compound, symmetry, theory, remark, energy of mixing from Li2O and Rb2O in the Fm-3m structure [meV/atom]
cubic ordered Rb0.25Li1.75O, P-43m, RPA@r2SCAN, doubtful: the cell and its end members may not have kept one structure, 317.4
cubic ordered Rb1.25Li0.75O, P-43m, hybrid DFT (HSE06), doubtful: the cell and its end members may not have kept one structure, 445.5
cubic ordered Rb1.75Li0.25O, P-43m, MACE-MPA-0 (machine-learned potential), doubtful: the cell and its end members may not have kept one structure, 141.3